Sn$_{2}$PtS$_{3}$Se$_{3}$ (P3m1)
functional: vdW-DF
calculated widest gap near the Fermi level: 0.351 eV
calculated gap between filled and empty levels: 0.351 eV